Simulation summary

amorphous WO3 with 4.1 OH per nm² (a model of tungsten's native oxide), carrying the product of MoF6 → MoF5* + F*, reaction MoF5* + H2 → MoHF4* + HF, 1.46 nm² cell
functional: HSE06-D3(BJ)//r2SCAN+rVV10
remark: not checked against measurements; one patch of a glass that a learned potential made; the precursor's own reaction is doubtful
E(separated products) − E(separated reactants): 0.61 eV
E(separated products) − E(separated reactants), with the surface annealed: 0.53 eV

Si(100)-(2×1), with one Cl on each dimer atom, reaction Cl* + Hf(NEtMe)4 → NEtMe* + HfCl(NEtMe)3 (Hf(NEtMe)4 = tetrakis(ethylmethylamido)hafnium), 1.18 nm² cell
functional: r2SCAN+rVV10
remark: not checked against measurements; the gaseous product is hardly bound there
energy of the adsorbed products relative to the separated reactants: 0.18 eV

amorphous SiO2 with 4.1×10¹⁴ OH/cm², reaction [C6H5O3P]H* + HfCl4 → [C6H5O3P]HfCl3* + HCl at a full inhibitor layer of phenylphosphonic acid (bound by PhPO3H2 + OH* → PC6H6O3* + H2O; 3.4 per nm²), 1.45 nm² cell
functional: rev-vdW-DF2//r2SCAN+rVV10
remark: not checked against measurements; a chelated product may be lower; one patch of a glass that a learned potential made; the slab has a lower form
E(separated products) − E(separated reactants): 0.44 eV

amorphous HfO2 with 6.7×10¹⁴ OH/cm², reaction MoO2Cl2 → MoO2Cl* + Cl* at a full inhibitor layer of bis(dimethylamino)dimethylsilane (bound by SiMe2(NMe2)2 + H* → SiC4H12N* + C2H7N; 1.7 per nm²), 1.19 nm² cell
functional: HSE06-D3(BJ)//r2SCAN+rVV10
remark: not checked against measurements; in the adsorbed product the ligand only bridges to the surface; one patch of a glass that a learned potential made
energy of the adsorbed products relative to the separated reactants: -1.67 eV